Calculated properties

| formula | theory | remark | result |
|---|---|---|---|
| amorphous SiO$_{2}$ covered by Pt$_{3}$Be | r2SCAN | a learned potential made the glass | WF_eff 5.00 eV; separated-electrode WF 5.27 eV; ideal work of separation with unrelaxed surfaces 0.544 J m-2 |
| HfO$_{2}$(001) [Pbca]/tetragonal ZnP$_{2}$(001) | r2SCAN+rVV10 with HSE06 band edges | - | valence band step from ZnP$_{2}$ to HfO$_{2}$ -3.28 eV; conduction band step from ZnP$_{2}$ to HfO$_{2}$ 0.605 eV |